DFT results

With r2SCAN+D3(BJ), we obtain for Na2HCl (R-3m) (remark: doubtful: it includes the strain energy of another functional's geometry) a formation energy of -1.19 eV per atom.

Calculations on a two-dimensional crystal of PbSb2Te4 with GGA-PBE yield a conduction band minimum below the vacuum level of 4.39 eV.

With GGA-PBEsol, we obtain for MoRu (R-3m) an average DOS within approximately ±0.2 eV of the Fermi level of 1.006 states/eV per atom and an average Fermi velocity of 5.739 10⁵ m/s.

Calculations on NaLi2Sc3N3Cl3 (Cm) (+1.2% equibiaxial strain in (010)) with GGA-PBEsol (remark: doubtful) yield a harmonic mean of the directional hole effective masses of 4.256 m_e.

Calculations on Ga2AlAs3 (Imm2) (+1.5% equibiaxial strain in (001)) with GFN1-xTB (tight binding) yield a ΔE vs. the undeformed cell of 2.531 meV atom⁻¹ and an average in-plane stress (tensile positive) of 1.129 GPa.

With HSE06@PBE, we obtain for ordered Hg0.5Zn0.5S (P3m1) (P3m1 ordering, 38% unlike pairs) a calculated Eg of 1.28 eV.

With GGA-PBEsol, we obtain for TiTa (Cmmm) (ε_[100] = -1.5%, uniaxial) a distance from tantalum to the furthest atom in its first coordination sphere of 2.806 Å and a ⟨ε⊥⟩ of 0.636 %.

Calculations on SrPbNb2O6 (P4/mmm) with GGA-PBE yield a volume per atom of 13.5 Å³ per atom.

With r²SCAN, we obtain for Hf3SiO8 (Cmmm) (ordered Pmmn structure) a crystallographic density Dx of 8.578 g/cm³, an average nearest-neighbor distance ⟨dNN⟩ of 1.915 Å, a unit-cell edge length a of 6.579 Å, a lattice constant b of 6.589 Å and a c-axis length of 6.177 Å.

With GGA-PBEsol, we obtain for ordered WGe0.5Si1.5 (Cmmm) (ε_[100] = -3%, uniaxial) a unit-cell edge length a of 6.265 Å, a lattice constant b of 15.88 Å, a c-axis length of 3.256 Å, a crystallographic density Dx of 10.75 g/cm³, an average nearest-neighbor distance ⟨dNN⟩ of 2.607 Å and a shortest W nearest-neighbour distance of 2.591 Å.

Calculations on alpha-SnO (P4/nmm) (-0.75% biaxial strain in the (001) plane) with rev-vdW-DF2 yield an average DOS within approximately ±0.2 eV of the Fermi level of 0.034 states/eV per atom.

Calculations on ordered Mo0.75W0.25Se2 (Pmm2) with PBE+D3(BJ) yield a formation energy of -0.65 eV per atom.

Calculations on Co3Pd (Imm2) (spins ferromagnetic) with GGA-PBE yield an average DOS within approximately ±0.4 eV of the Fermi level of 0.942 states/eV per atom, a spin polarisation of the electronic states near the Fermi level of -67.14 % and a maximum atom-resolved spin moment of 1.794 μB.

Calculations on AgNO3 (R3c) with GGA-PBEsol yield a Voigt–Reuss–Hill shear modulus of 9.76 GPa, a Hill Young's modulus EH of 26.33 GPa, an elastic modulus C11 of 58.64 GPa, an elastic modulus C12 of 35.10 GPa, an elastic modulus C13 of 22.47 GPa and an elastic modulus C33 of 24.75 GPa.

With PET-MAD-S 1.6 (machine-learned potential), we obtain for Sn2CS2 (I4/mmm) (remark: doubtful: it includes the strain energy of another functional's geometry) a formation energy of 0.55 eV per atom.

Calculations on BaAu5 (P6/mmm) with DFT-LDA yield an average DOS within approximately ±0.2 eV of the Fermi level of 0.444 states/eV per atom.